DFT results

[r²SCAN] Y₂Si₂O₇ (space group Pnma), at 600 kelvin: median free path (heat carriers) = 22 nm, median speed (heat carriers) = 3.6 km/s, median lifetime (heat carriers) = 5.8 ps
[r2SCAN + SOC] pyrite-type MgSe₂, conduction electrons: Seebeck coefficient at 300 K (doping 1e+18 per cm³) = -638 μV/K, Seebeck coefficient at 300 K (doping 1e+19 per cm³) = -441 μV/K, Seebeck coefficient at 300 K (doping 1e+20 per cm³) = -248 μV/K, Seebeck coefficient at 300 K (doping 1e+21 per cm³) = -88 μV/K
[r2SCAN+rVV10] GdCsTe₄ (space group P4/nbm): mean phonon frequency (Cs) = 55 cm-1, mean phonon frequency (Gd) = 98 cm-1, mean phonon frequency (Te) = 95 cm-1
[r²SCAN] TiP₂ (space group Pnma): theoretical band gap = 0.00 eV
[r²SCAN] CoHfAs (space group Pnma): mean on site force constant (Hf) = 200 N/m, mean on site force constant (Co) = 137 N/m, mean on site force constant (As) = 232 N/m
[HSE06 + SOC] AgGaSe₂O₈ (space group C2/m), conduction electrons: Seebeck coefficient at 900 K (doping 1e+18 per cm³) = -527 μV/K, Seebeck coefficient at 900 K (doping 1e+19 per cm³) = -330 μV/K, Seebeck coefficient at 900 K (doping 1e+20 per cm³) = -150 μV/K
[r²SCAN] MgCu₂SiS₄ (space group I-42m), at 600 kelvin: lattice thermal conductivity (a) = 2.9 W/(m K), lattice thermal conductivity (b) = 2.9 W/(m K), lattice thermal conductivity (c) = 2.2 W/(m K)
[r2SCAN+U] Cr₃Mn₃O₈ (space group C2/m), at 600 kelvin: frequency below which heat is carried (50%) = 81 cm-1, frequency below which heat is carried (90%) = 232 cm-1
[r²SCAN] ordered Mg₀.₅Cd₀.₅O (space group R-3m) (remark: without LO-TO splitting): top optical phonon = 517 cm-1
[HSE06 + SOC] GeSbTe3 (space group R-3): undoped conductivity over relaxation time (a, 300 K) = 0.0016 ×10¹⁸ per Ω m s, undoped conductivity over relaxation time (a, 600 K) = 0.14 ×10¹⁸ per Ω m s, undoped conductivity over relaxation time (a, 900 K) = 0.79 ×10¹⁸ per Ω m s, undoped conductivity over relaxation time (c, 300 K) = 0.00087 ×10¹⁸ per Ω m s, undoped conductivity over relaxation time (c, 600 K) = 0.062 ×10¹⁸ per Ω m s, undoped conductivity over relaxation time (c, 900 K) = 0.35 ×10¹⁸ per Ω m s
[r2SCAN+rVV10 and r2SCAN] Ag₂AsPS₄ (space group P1): largest longitudinal e = 0.33 C/m², size of hydrostatic d = 11.5 pC/N, largest thickness coupling k2 = 4.2 %, largest shear thickness coupling k2 = 5.2 %, largest clamped film e31f = 0.25 C/m², largest harvesting figure = 0.91 GPa
[HSE06 + SOC] Cs2PtH4 (space group P42/mnm), electrons: Seebeck coefficient at 300 K (doping 1e+18 per cm³) = -710 μV/K, Seebeck coefficient at 300 K (doping 1e+19 per cm³) = -512 μV/K, Seebeck coefficient at 300 K (doping 1e+20 per cm³) = -314 μV/K, Seebeck coefficient at 300 K (doping 1e+21 per cm³) = -121 μV/K